Within GGA-PBEsol, CsLaIr4Ge4 (cesium lanthanum iridium germanide) [P4/nmm, no. 129] is found to have a density of 10.39 g/cm³, an energy above competing phases of 28 meV/atom and a states at Fermi level of 0.45 per eV per atom.
Within r²SCAN, Cs13NaMgGe16 [P21/c] is found to have a volume of 41.5 Å³ per atom.
The (001) surface of Cs2SnS3 [Cmcm] was studied in r²SCAN, where its surface energy equals 0.16 J/m².
CsNaSe2 [Pmc21] was studied in r²SCAN+rVV10, where its net moment equals 0.00 μB per atom.
Within r²SCAN+rVV10, RbBa2BiO (rubidium barium bismuth oxide) [P4/mmm, no. 123] is found to have a volume of 32.1 Å³ per atom.
Within r²SCAN, intermetallic Sc4WRu5(130) surface [P4/m, no. 83] is found to have a work function of 4.15 eV.
AgZn7Ta16O48 (silver zinc tantalum oxide) [Cm, no. 8] was studied in r²SCANh, where its energy of formation equals -2.74 eV per atom.
Within GGA-PBEsol, intermetallic LiIrIn2 [Fm-3m, no. 225] is found to have a calculated band gap of 0.00 eV.
Within r²SCAN, HfRu4Ge2 [P42/mnm] is found to have a bulk modulus of 230 GPa.
Within r²SCAN+U, BaLaNiO6Pa(010) surface [Pc, no. 7] is found to have a surface energy of 0.98 J/m².
Within r²SCAN, the (001) surface of Ba2GdO3F [P4/nmm] is found to have an ionization potential of 3.89 eV.
Within r²SCAN, the (11-20) surface of BaAg2Al3 [P6/mmm] is found to have a surface energy of 0.80 J/m².
Y7ThB16 [P6/mmm] was studied in r²SCAN, where its energy of formation equals -0.59 eV per atom.
LiCa2YO4 (lithium calcium yttrium oxide) [I4_1/amd, no. 141] was studied in r²SCAN, where its calculated band gap equals 4.42 eV.
Bi6C6CsGa3Hf12 [P-62m, no. 189] was studied in r²SCAN+rVV10, where its mean surface energy of the equilibrium shape equals 0.63 J/m², its share of the equilibrium shape on its main form of face equals 69 %, its flatness of the equilibrium shape equals 4.08, its elongation of the equilibrium shape equals 1, its sphericity of the equilibrium shape equals 0.65 and its formation energy of a 5 nm particle equals -0.598 eV per atom.
Within HSE, FeAl2Te4 [I-4] is found to have a calculated band gap of 2.13 eV.